compound & symmetry & system & functional & remark & result \\
\hline
Sc4InAl2N7 & R3m & -0.75% strain applied along the [1-100] axis & PET-OMat-S (machine-learned potential) & - & energy relative to the unstrained cell 0.585 meV/atom; uniaxial stress, positive in tension -2.370 GPa \\
PtRhAl4 & P4/mmm & +4.5% uniaxial strain along [100] & PBEsol & doubtful & energy relative to the unstrained cell 23.15 meV/atom \\
Ge2Si & Imma & sheared by +0.75% between the [001] and [100] axes & PET-OMAD-S (machine-learned potential) & - & energy relative to the unstrained cell 0.222 meV/atom; shear stress 0.419 GPa \\
Hf3ZrO8 & P-42m & +1% equibiaxial strain in (001), other strain components zero & PET-MAD-S 1.6 (machine-learned potential) & - & energy relative to the unstrained cell 4.183 meV/atom; mean in-plane stress, positive in tension 5.948 GPa \\
SnSiO4 & Cmmm & -1% biaxial strain in the (001) plane & SevenNet-0 (machine-learned potential) & - & energy relative to the unstrained cell 2.516 meV/atom; mean in-plane stress, positive in tension -3.963 GPa \\
silicon dioxide (SiO2) & Fd-3m & +2.4% strain applied along the [111] axis & PBE & - & energy relative to the unstrained cell 6.086 meV/atom; uniaxial stress, positive in tension 4.909 GPa \\
Mo4S3Se5 & P3m1 & +1.6% biaxial strain in the (0001) plane, other dimensions held & MACE-MPA-0+D3(BJ) (machine-learned potential) & - & energy relative to the unstrained cell 7.915 meV/atom; mean in-plane stress, positive in tension 3.889 GPa \\
RuNiGe4 & R-3m & (10-10) in-plane biaxial strain of -1% & PET-OMAD-S (machine-learned potential) & - & energy relative to the unstrained cell 1.032 meV/atom; mean in-plane stress, positive in tension -0.983 GPa \\
B2 LuAu & Pm-3m & +1% biaxial strain in the (001) plane & PBEsol & doubtful & energy relative to the unstrained cell -0.934 meV/atom \\
hexagonal diamond silicon & P6_3/mmc & (10-10) in-plane biaxial strain of +0.5% & LDA & - & energy relative to the unstrained cell 0.674 meV/atom; mean in-plane stress, positive in tension 1.101 GPa \\
trigonal Se & P3121 & +2% uniaxial strain along [11-20] & r2SCAN+D3(BJ) & - & energy relative to the unstrained cell 0.260 meV/atom; uniaxial stress, positive in tension 0.179 GPa \\
MoSeTe & P6_3mc & +1.5% equibiaxial strain in (0001), other strain components zero & rev-vdW-DF2 & - & energy relative to the unstrained cell 5.369 meV/atom; mean in-plane stress, positive in tension 2.560 GPa \\
hafnium dioxide (HfO2) & P-3m1 & sheared by +5.4% between the [11-20] and [0001] axes & PBE+D3(BJ) & - & energy relative to the unstrained cell 0.417 meV/atom; shear stress 0.155 GPa \\
SrMg2Bi2 & P-3m1 & +2.4% strain applied along the [11-20] axis & PBEsol & - & energy relative to the unstrained cell 2.973 meV/atom; uniaxial stress, positive in tension 1.324 GPa \\
PdPt2Ni & Pmmm & -2.4% strain applied along the [010] axis & PET-OMat-S (machine-learned potential) & - & energy relative to the unstrained cell 2.492 meV/atom; uniaxial stress, positive in tension -2.198 GPa \\
AgAsO2 & C2 & +1% uniaxial strain along [001] & PW91 & - & energy relative to the unstrained cell 0.239 meV/atom; uniaxial stress, positive in tension 0.420 GPa \\